[LC-ωPBE-D3(BJ)/SMD//B3LYP-D4] HF attack on a Si(NH2)3-N(CH3)SiH3 cluster representing SiCN with Si–N bond rupture in aqueous medium, 3 further explicit waters, etchant at 1 mol/L, associative path (remark: this method missed its lab check): G(TS4) − G(separated reactants) for Si-N cleavage at 25 °C = -5.3 kJ mol⁻¹, G_rel of the product complex (25 °C, reference: infinitely separated reactants) = -85.0 kJ mol⁻¹
[ωB97M-V/SMD//B3LYP-D4] the aqueous cleavage of the Si-O bond of Si(OH)F2-OSi(OH)3 (a cluster model of SiO2) by HF2⁻ with NH4⁺, 3 further explicit waters, etchant at 1 mol/L, its parts already together, associative path (remark: this method missed its lab check): G(TS4) − G(separated reactants) for Si-O cleavage at 25 °C = -0.4 kJ mol⁻¹, G_rel of the product complex (25 °C, reference: infinitely separated reactants) = -19.5 kJ mol⁻¹
[LC-ωPBE-D3(BJ)/SMD//B3LYP-D4] cleavage of the Si–N bond of the silicon nitride cluster model Si(NH2)2(OH)-NHSiH3 by HF in aqueous solution, 3 further explicit waters, etchant at 1 mol/L, associative path (remark: this method missed its lab check): Gibbs energy change from the isolated reactants to the fourth transition state (silicon–fluorine bond formation) at 25 °C = -13.0 kJ mol⁻¹, ΔG(separated reactants → adduct Int4) at 25 °C = -67.7 kJ mol⁻¹, G(fifth intermediate, adduct) − G(separated reactants) at 25 °C = -23.1 kJ mol⁻¹, Gibbs energy of the sixth transition state relative to the separated reactants (H transfer, 25 °C) = -19.3 kJ/mol, Gibbs free energy of intermediate 6 (adduct) relative to the separated reactants at 25 °C = -17.4 kJ mol⁻¹, G_rel of the product complex (25 °C, reference: infinitely separated reactants) = -87.0 kJ mol⁻¹
[ωB97M-V/C-PCM//B3LYP-D4] aqueous reaction SiF3-N(SiH3)2 + NH2O⁻ (Si–N scission, SiN_x cluster model), 3 further explicit waters, etchant at 1 mol/L, associative path (remark: this method missed its lab check): Gibbs energy change from the isolated reactants to the fourth transition state (silicon–oxygen bond formation) at 25 °C = -44.6 kJ mol⁻¹, ΔG(separated reactants → adduct Int4) at 25 °C = -73.4 kJ mol⁻¹, ΔG(TS5) vs. separated reactants (H transfer, 25 °C) = -57.4 kJ mol⁻¹, G(fifth intermediate, adduct) − G(separated reactants) at 25 °C = -74.0 kJ mol⁻¹, G_rel of the product complex (25 °C, reference: infinitely separated reactants) = -102.5 kJ mol⁻¹
[ωB97M-V/SMD//B3LYP-D4] the aqueous cleavage of the B-N bond of B(OH)2-NHBH2 (a cluster model of boron nitride) by HF with H3O⁺, 3 further explicit waters, etchant at 1 mol/L, its parts already together, associative path (remark: this method missed its lab check): relative Gibbs free energy of transition state 4 at 25 °C (B–N bond cleavage and H transfer, separated reactants = 0) = 33.5 kJ mol⁻¹, G_rel of the product complex (25 °C, reference: infinitely separated reactants) = -9.1 kJ mol⁻¹
[ωB97M-V/C-PCM//B3LYP-D4] the aqueous cleavage of the Si-N bond of Si(NHSiH3)(OH)2-NHSiH3 (a cluster model of silicon nitride) by water (helped by H3PO4), 3 further explicit waters, etchant at 1 mol/L, associative path (remark: this method missed its lab check): G(TS4) − G(separated reactants) for Si-N cleavage at 25 °C = 20.5 kJ mol⁻¹, G_rel of the product complex (25 °C, reference: infinitely separated reactants) = -29.6 kJ mol⁻¹
[r²SCAN-D4/SMD//B3LYP-D4] the aqueous cleavage of the Si-O bond of SiF3-OSi(OSiH3)3 (a cluster model of SiO2) by HF with H3O⁺, 3 further explicit waters, etchant at 1 mol/L, its parts already together, associative path (remark: this method missed its lab check): G(TS4) − G(separated reactants) for Si-O cleavage at 25 °C = 49.9 kJ mol⁻¹, G_rel of the product complex (25 °C, reference: infinitely separated reactants) = 35.1 kJ mol⁻¹
[LC-ωPBE-D3(BJ)/SMD//B3LYP-D4] HF-induced splitting of Si(NH2)3-NHBH2 (SiBN model cluster) at its Si–N bond with H3O⁺ as co-reactant under aqueous conditions, 3 further explicit waters, etchant at 1 mol/L, its parts already together, associative path (remark: this method missed its lab check): Gibbs energy change from the isolated reactants to the fourth transition state (silicon–fluorine bond formation) at 25 °C = -83.4 kJ mol⁻¹, ΔG(separated reactants → adduct Int4) at 25 °C = -167.5 kJ mol⁻¹, Gibbs energy of the fifth transition state relative to the separated reactants (Si-N breaks and 2 H transfers, 25 °C) = -49.7 kJ/mol, G_rel of the product complex (25 °C, reference: infinitely separated reactants) = -163.3 kJ mol⁻¹
[ωB97M-V/SMD//B3LYP-D4] the aqueous cleavage of the Ge-N bond of Ge(OH)3-NHGe(OH)3 (a cluster model of the oxidised surface of a nitride of Ge) by OH⁻, 3 further explicit waters, etchant at 1 mol/L, associative path (remark: this method missed its lab check; in ωB97M-V/SMD it lies below a neighboring minimum, so is no barrier from that side): G(TS4) − G(separated reactants) for Ge-N cleavage at 25 °C = -5.3 kJ mol⁻¹
[r²SCAN-D4/SMD//B3LYP-D4] the aqueous cleavage of the Si-O bond of SiF3-OPO(OH)2 (a cluster model of phosphosilicate glass) by F⁻, 3 further explicit waters, etchant at 1 mol/L, associative path (remark: this method missed its lab check): Gibbs energy of the fourth transition state relative to the separated reactants (Si-O breaks and 2 H transfers, 25 °C) = -67.9 kJ/mol, G_rel of the product complex (25 °C, reference: infinitely separated reactants) = -90.3 kJ mol⁻¹
[ωB97M-V/C-PCM//B3LYP-D4] the aqueous cleavage of the Si-N bond of Si(NH2)3-NHSi(CH3)3 (a cluster model of SiCN) by water (helped by H3PO4), 3 further explicit waters, etchant at 1 mol/L, associative path (remark: this method missed its lab check): Gibbs energy change from the isolated reactants to the fourth transition state (silicon–oxygen bond formation) at 25 °C = -5.8 kJ mol⁻¹, ΔG(separated reactants → adduct Int4) at 25 °C = -39.5 kJ mol⁻¹, G(fifth intermediate, adduct) − G(separated reactants) at 25 °C = -67.6 kJ mol⁻¹, Gibbs energy of the sixth transition state relative to the separated reactants (H transfer, 25 °C) = -47.9 kJ/mol, Gibbs free energy of intermediate 6 (adduct) relative to the separated reactants at 25 °C = -66.8 kJ mol⁻¹, Gibbs energy of the seventh transition state relative to the separated reactants (Si-N breaks, 25 °C) = -10.4 kJ/mol
[ωB97M-V/C-PCM//B3LYP-D4] cleavage of the Si–N bond of the silicon nitride cluster model Si(NH2)3-NHSiF3 by HF in aqueous solution, 3 further explicit waters, etchant at 1 mol/L, associative path (remark: this method missed its lab check): G(TS4) − G(separated reactants) for Si-N cleavage at 25 °C = 17.1 kJ mol⁻¹, G_rel of the product complex (25 °C, reference: infinitely separated reactants) = -58.4 kJ mol⁻¹
[LC-ωPBE-D3(BJ)/SMD//B3LYP-D4] hydrolysis of the Si–O bond in the SiO2 cluster model Si(OSiH3)F2-OSiH3 by H2O in aqueous solution, 3 further explicit waters, in pure water, associative path (remark: this method missed its lab check): G(TS4) − G(separated reactants) for Si-O cleavage at 25 °C = 47.8 kJ mol⁻¹, G_rel of the product complex (25 °C, reference: infinitely separated reactants) = 26.3 kJ mol⁻¹
[PBE0-D3(BJ)/SMD//B3LYP-D4] aqueous reaction SiF3-NHSi(OH)3 + HF2⁻ (Si–N scission, SiN_x cluster model), 3 further explicit waters, etchant at 1 mol/L, associative path (remark: this method missed its lab check): relative Gibbs free energy of transition state 4 at 25 °C (Si–N bond cleavage and H transfer, separated reactants = 0) = -31.3 kJ mol⁻¹, G_rel of the product complex (25 °C, reference: infinitely separated reactants) = -79.6 kJ mol⁻¹
[DLPNO-CCSD(T)/CBS//B3LYP-D4 plus ωB97M-V/SMD solvation] wet-etch reaction in which aqueous HF2⁻ cleaves the Si-N bond of SiH2(NH2)-NHSiH3 (a molecular model of polysilazane or H-rich nitride), 3 further explicit waters, etchant at 1 mol/L, associative path (remark: this method missed its lab check; no saddle was found, so a constrained structure stands in for it): G(TS4) − G(separated reactants) for Si-N cleavage at 25 °C = -0.5 kJ mol⁻¹
[PBE0-D3(BJ)/SMD//B3LYP-D4] the aqueous cleavage of the Si-O bond of SiF3-OB(OH)2 (a cluster model of borosilicate glass) by HF2⁻, 3 further explicit waters, etchant at 1 mol/L, associative path (remark: this method missed its lab check): relative Gibbs free energy of transition state 4 at 25 °C (Si–O bond cleavage and H transfer, separated reactants = 0) = -7.4 kJ mol⁻¹, G_rel of the product complex (25 °C, reference: infinitely separated reactants) = -52.6 kJ mol⁻¹
[PBE0-D3(BJ)/SMD//B3LYP-D4] Si-O acid hydrolysis of Si(OSiH3)2(NH2)-OSiH3 (SiON cluster model) by H3O⁺(aq), 3 further explicit waters, etchant at 1 mol/L, associative path (remark: this method missed its lab check): G(TS4) − G(separated reactants) for Si-O cleavage at 25 °C = 31.0 kJ mol⁻¹, G_rel of the product complex (25 °C, reference: infinitely separated reactants) = 6.3 kJ mol⁻¹
[ωB97M-V/SMD//B3LYP-D4] the aqueous cleavage of the Si-N bond of Si(NH2)(OH)2-NHSiH3 (a cluster model of silicon nitride) by acid hydrolysis with H3O⁺, 3 further explicit waters, etchant at 1 mol/L, associative path (remark: this method missed its lab check): G(TS4) − G(separated reactants) for Si-N cleavage at 25 °C = -28.1 kJ mol⁻¹, G_rel of the product complex (25 °C, reference: infinitely separated reactants) = -54.0 kJ mol⁻¹
[PBE0-D3(BJ)/SMD//B3LYP-D4] NH4⁺-assisted Si–Ge cleavage by aqueous HF2⁻ in the SiH2(GeH3)-GeH3 model of SiGe, 3 further explicit waters, etchant at 1 mol/L, its parts already together, associative path (remark: this method missed its lab check; in ωB97M-V/SMD it lies below a neighboring minimum, so is no barrier from that side): free energy of the H-transfer transition state TS4 relative to the isolated reactants at 25 °C = 83.7 kJ mol⁻¹
[ωB97M-V/SMD//B3LYP-D4] the aqueous cleavage of the Si-N bond of Si(NH2)2(OH)-N(SiH3)2 (a cluster model of silicon nitride) by water (helped by H3PO4), 3 further explicit waters, etchant at 1 mol/L, associative path (remark: this method missed its lab check; in ωB97M-V/SMD it lies below a neighboring minimum, so is no barrier from that side): free energy of the H-transfer transition state TS4 relative to the isolated reactants at 25 °C = -54.2 kJ mol⁻¹, Gibbs energy of the seventh transition state relative to the separated reactants (H transfer, 25 °C) = -5.8 kJ/mol
[r²SCAN-D4/SMD//B3LYP-D4] silicon nitride wet-etch step in which two HF molecules cleave the Si-N bond of the model cluster Si(NH2)2F-NHSiH3 in water, 3 further explicit waters, etchant at 1 mol/L, its parts already together, associative path (remark: this method missed its lab check): ΔG(TS4) vs. separated reactants (2 H transfers, 25 °C) = -80.4 kJ mol⁻¹, ΔG(separated reactants → adduct Int4) at 25 °C = -89.4 kJ mol⁻¹, free-energy difference at 25 °C (fifth transition state, with Si–N cleavage, minus separated reactants) = -66.3 kJ mol⁻¹, G_rel of the product complex (25 °C, reference: infinitely separated reactants) = -149.9 kJ mol⁻¹
[ωB97M-V/C-PCM//B3LYP-D4] acid attack by aqueous H3O⁺ on the silicon nitride model cluster Si(NH2)2F-NH2 with hydrolysis of its Si–N bond, 3 further explicit waters, etchant at 1 mol/L, associative path (remark: this method missed its lab check; the vibrations don't confirm a saddle): Gibbs energy change from the isolated reactants to the fourth transition state (silicon–oxygen bond formation) at 25 °C = -42.2 kJ mol⁻¹
[r²SCAN-D4/SMD//B3LYP-D4] breaking of the silicon–silicon bond in SiH2(OH)-Si(SiH3)2GeH3 (a molecular model of SiGe) by the HF2⁻ ion in water, 3 further explicit waters, etchant at 1 mol/L, associative path (remark: this method missed its lab check): free energy of the H-transfer transition state TS4 relative to the isolated reactants at 25 °C = 20.7 kJ mol⁻¹, G_rel of the product complex (25 °C, reference: infinitely separated reactants) = -80.8 kJ mol⁻¹
[ωB97M-V/SMD//B3LYP-D4] the aqueous cleavage of the Zr-O bond of Zr(OH)2F-OZr(OH)3 (a cluster model of ZrO2) by HF with H3O⁺, 3 further explicit waters, etchant at 1 mol/L, its parts already together, a path on which the metal first binds the new group (remark: this method missed its lab check; includes the metal's uptake of water; the metal may hold too few waters; forms with a further bridge, which can be much lower, were left out): G(TS4) − G(separated reactants) for Zr-O cleavage at 25 °C = -124.7 kJ mol⁻¹, G_rel of the product complex (25 °C, reference: infinitely separated reactants) = -145.3 kJ mol⁻¹
[PBE0-D3(BJ)/SMD//B3LYP-D4] the aqueous cleavage of the Si-O bond of Si(OSiH3)F2-OSiH3 (a cluster model of SiO2) by HF, 4 further explicit waters, etchant at 1 mol/L, associative path (remark: this method missed its lab check): G(TS4) − G(separated reactants) for Si-O cleavage at 25 °C = 46.7 kJ mol⁻¹, G_rel of the product complex (25 °C, reference: infinitely separated reactants) = 29.6 kJ mol⁻¹
[ωB97M-V/SMD//B3LYP-D4] oxidative attack of H2O2 on the Ge–Si bond of the Ge(OH)3–SiH3 cluster model of SiGe in water, 3 further explicit waters, etchant at 1 mol/L, multistep oxidation (remark: this method missed its lab check; in ωB97M-V/SMD it lies below a neighboring minimum, so is no barrier from that side): relative Gibbs free energy of transition state 4 at 25 °C (Si–O bond cleavage and H transfer, separated reactants = 0) = 14.4 kJ mol⁻¹
[PBE0-D3(BJ)/SMD//B3LYP-D4] NH3 attack on a Si(OSiH3)2F-OSiH3 cluster representing SiO2 with Si–O bond rupture in aqueous medium, 3 further explicit waters, etchant at 1 mol/L, associative path (remark: this method missed its lab check; the vibrations don't confirm a saddle): G(TS4) − G(separated reactants) for Si-O cleavage at 25 °C = 74.8 kJ mol⁻¹
[LC-ωPBE-D3(BJ)/SMD//B3LYP-D4] Si-O acid hydrolysis of Si(NH2)2(OH)-OSiH3 (SiON cluster model) by H3O⁺(aq), 3 further explicit waters, etchant at 1 mol/L, associative path (remark: this method missed its lab check): Gibbs energy change from the isolated reactants to the fourth transition state (silicon–oxygen bond formation) at 25 °C = -30.0 kJ mol⁻¹, ΔG(separated reactants → adduct Int4) at 25 °C = -45.6 kJ mol⁻¹, G(TS5) − G(separated reactants) at 25 °C for the step with 3 H transfers = -19.3 kJ mol⁻¹, G(fifth intermediate, adduct) − G(separated reactants) at 25 °C = -23.8 kJ mol⁻¹, ΔG‡ of the Si-O bond-breaking transition state TS6 with respect to the separated reactants at 25 °C = -14.1 kJ mol⁻¹, G_rel of the product complex (25 °C, reference: infinitely separated reactants) = -58.6 kJ mol⁻¹
[ωB97M-V/C-PCM//B3LYP-D4] the aqueous cleavage of the Si-N bond of Si(NH2)(OH)2-NHSiH3 (a cluster model of silicon nitride) by F⁻, 3 further explicit waters, etchant at 1 mol/L, associative path (remark: this method missed its lab check; in ωB97M-V/SMD it lies below a neighboring minimum, so is no barrier from that side): G(TS4) − G(separated reactants) for Si-N cleavage at 25 °C = 42.3 kJ mol⁻¹
[LC-ωPBE-D3(BJ)/SMD//B3LYP-D4] the aqueous cleavage of the Si-N bond of Si(NH2)F2-NH2 (a cluster model of silicon nitride) by F⁻, 3 further explicit waters, etchant at 1 mol/L, associative path (remark: this method missed its lab check): Gibbs energy change from the isolated reactants to the fourth transition state (silicon–fluorine bond formation) at 25 °C = 33.2 kJ mol⁻¹, ΔG(separated reactants → adduct Int4) at 25 °C = -8.4 kJ mol⁻¹, ΔG(TS5) vs. separated reactants (H transfer, 25 °C) = -7.0 kJ mol⁻¹, G(fifth intermediate, adduct) − G(separated reactants) at 25 °C = -12.3 kJ mol⁻¹, Gibbs energy of the sixth transition state relative to the separated reactants (H transfer, 25 °C) = -0.8 kJ/mol, Gibbs free energy of intermediate 6 (adduct) relative to the separated reactants at 25 °C = -2.1 kJ mol⁻¹
[LC-ωPBE-D3(BJ)/SMD//B3LYP-D4] the aqueous oxidation of the Si-Si bond of Si(SiH3)F2-SiH3 (a cluster model of silicon) by HO2⁻, 3 further explicit waters, etchant at 1 mol/L, multistep oxidation (remark: this method missed its lab check): Gibbs energy of the fourth transition state relative to the separated reactants (Si-O forms, Si-Si breaks, O-O breaks and H transfer, 25 °C) = 3.6 kJ/mol, G_rel of the product complex (25 °C, reference: infinitely separated reactants) = -581.8 kJ mol⁻¹
[ωB97M-V/C-PCM//B3LYP-D4] the aqueous cleavage of the Sn-O bond of Sn(OH)3-OSn(OH)3 (a cluster model of SnO2) by oxalic acid, 3 further explicit waters, etchant at 1 mol/L, a path on which the metal first binds the new group (remark: this method missed its lab check; no saddle was found, so a constrained structure stands in for it; includes the metal's uptake of water; the metal may hold too few waters; forms with a further bridge, which can be much lower, were left out): G(TS4) − G(separated reactants) for Sn-O cleavage at 25 °C = -101.2 kJ mol⁻¹